First-principles data

Ga4 S3 Se5 Tl4 (space group P3m1), biaxial ε∥ = +2%, (0001) plane
functional: PBE+D3(BJ)
out-of-plane strain ε⊥ for the (0001) orientation: -1.581 %

titanium arsenide (space group P6_3/mmc), biaxial ε∥ = +1%, (0001) plane
functional: DFT-PBE
out-of-plane strain ε⊥ for the (0001) orientation: -0.893 %

Al2 Bi1 P1 (space group R-3m), biaxial ε∥ = +1.2%, (0001) plane
functional: DFT-PBEsol
out-of-plane strain ε⊥ for the (0001) orientation: -1.237 %

WMoS2Se2 (space group P-6m2), -1% biaxial strain in the (0001) plane
functional: PBE+D3(BJ)
out-of-plane strain ε⊥ for the (0001) orientation: 0.367 %

GeSi9 (space group R3m), -1.5% biaxial strain in the (0001) plane
functional: DFT (LDA)
out-of-plane strain ε⊥ for the (0001) orientation: 0.705 %

Ga2AlP3 (gallium aluminum phosphide) (space group P3m1), biaxial ε∥ = +2%, (0001) plane
functional: DFT-PBEsol
out-of-plane strain ε⊥ for the (0001) orientation: -0.934 %

Be5Sc (space group P6/mmm), -1% biaxial strain in the (0001) plane
functional: DFT-r2SCAN
out-of-plane strain ε⊥ for the (0001) orientation: 0.361 %

TiZrS4 (titanium zirconium sulfide) (space group P-3m1), biaxial ε∥ = -1.2%, (0001) plane
functional: r2SCAN+D3(BJ)
out-of-plane strain ε⊥ for the (0001) orientation: 0.512 %

tungsten sulfoselenide (space group P-6m2), biaxial ε∥ = -1.2%, (0001) plane
functional: PBE+D3(BJ)
out-of-plane strain ε⊥ for the (0001) orientation: 0.422 %

Mo4 S1 Se7 (space group P3m1), biaxial ε∥ = +0.8%, (0001) plane
functional: PBE+D3(BJ)
out-of-plane strain ε⊥ for the (0001) orientation: -0.315 %

intermetallic Fe2PdMn (space group P3m1), biaxial ε∥ = -1%, (0001) plane
functional: DFT-PBEsol
remark: not the ground state; doubtful
out-of-plane strain ε⊥ for the (0001) orientation: 0.521 %

NbMo3S8 (niobium molybdenum sulfide) (space group P-6m2), biaxial ε∥ = +1.5%, (0001) plane
functional: PBE+D3(BJ)
out-of-plane strain ε⊥ for the (0001) orientation: -0.433 %

TaWMoN3 (space group R3), +4.5% biaxial strain in the (0001) plane
functional: DFT-r2SCAN
out-of-plane strain ε⊥ for the (0001) orientation: -2.513 %

H2CdO2 (space group P-3m1), +1% biaxial strain in the (0001) plane
functional: r2SCAN+D3(BJ)
out-of-plane strain ε⊥ for the (0001) orientation: -0.907 %

Mg2InGa3O8 (magnesium indium gallium oxide) (space group R-3m), biaxial ε∥ = +0.8%, (0001) plane
functional: DFT-PBEsol
out-of-plane strain ε⊥ for the (0001) orientation: -0.506 %

AgCrS2 (space group R3m), +2% biaxial strain in the (0001) plane
functional: DFT-PBEsol
out-of-plane strain ε⊥ for the (0001) orientation: -1.542 %

Cl3 Ge1 I3 Tl2 (space group R3m), biaxial ε∥ = +3%, (0001) plane
functional: rev-vdW-DF2
out-of-plane strain ε⊥ for the (0001) orientation: -1.705 %

magnesite (MgCO3) (space group R-3c), +1% biaxial strain in the (0001) plane
functional: DFT-PBE
out-of-plane strain ε⊥ for the (0001) orientation: -0.724 %

nevskite (bismuth monoselenide), biaxial ε∥ = -0.8%, (0001) plane
functional: PBE+D3(BJ)
out-of-plane strain ε⊥ for the (0001) orientation: 0.933 %

silica (space group P3_121), biaxial ε∥ = +1.2%, (0001) plane
functional: DFT (LDA)
out-of-plane strain ε⊥ for the (0001) orientation: -0.232 %

Cr2PtSe2Te4 (space group P3m1), -1.5% biaxial strain in the (0001) plane
functional: rev-vdW-DF2
out-of-plane strain ε⊥ for the (0001) orientation: 1.779 %

Ba1 Ca1 O12 Sb4 (space group P-31m), biaxial ε∥ = -1.6%, (0001) plane
functional: DFT-PBEsol
out-of-plane strain ε⊥ for the (0001) orientation: 1.624 %

Ga7AlN8 (gallium aluminum nitride) (space group P3m1), biaxial ε∥ = +1%, (0001) plane
functional: DFT-PBEsol
out-of-plane strain ε⊥ for the (0001) orientation: -0.483 %

Sn2GeSi7 (space group R3m), -3% biaxial strain in the (0001) plane
functional: DFT-r2SCAN
out-of-plane strain ε⊥ for the (0001) orientation: 1.432 %

Y2O3 (space group R-3c), +0.75% biaxial strain in the (0001) plane
functional: DFT-PBE
out-of-plane strain ε⊥ for the (0001) orientation: -0.730 %

Cd2 S2 Se1 Zn1 (space group P3m1), biaxial ε∥ = +2.25%, (0001) plane
functional: DFT-PBEsol
out-of-plane strain ε⊥ for the (0001) orientation: -1.749 %

melonite (nickel ditelluride), biaxial ε∥ = -2%, (0001) plane
functional: PBE+D3(BJ)
out-of-plane strain ε⊥ for the (0001) orientation: 2.357 %

TaNb4P5 (tantalum niobium phosphide) (space group P-6m2), biaxial ε∥ = +1%, (0001) plane
functional: DFT-PBEsol
out-of-plane strain ε⊥ for the (0001) orientation: -0.843 %

Hf2Zr2Ti3N7 (hafnium zirconium titanium nitride) (space group R3m), biaxial ε∥ = +1.5%, (0001) plane
functional: DFT (LDA)
out-of-plane strain ε⊥ for the (0001) orientation: -1.263 %

C1 Mn1 S1 V1 (space group P3m1), biaxial ε∥ = +2.4%, (0001) plane
functional: DFT-PBEsol
out-of-plane strain ε⊥ for the (0001) orientation: -0.928 %

InGa2Al2Sb5 (indium gallium aluminum antimonide) (space group R3m), biaxial ε∥ = +2%, (0001) plane
functional: DFT-PBE
out-of-plane strain ε⊥ for the (0001) orientation: -0.969 %

TiMo4Cr3N8 (titanium molybdenum chromium nitride) (space group P3m1), biaxial ε∥ = -4.5%, (0001) plane
functional: DFT-r2SCAN
out-of-plane strain ε⊥ for the (0001) orientation: 2.476 %